DFT results

| Formula | Space group | Case | Theory | Atomic volume [Å³/atom] |
|---|---|---|---|---|
| WRu5Si4 | No. 123 | - | HSE06 | 13 |
| ordered Al0.5Ga0.5P | No. 115 | periodic 1/1 multilayer | GFN1-xTB (tight binding) | 22 |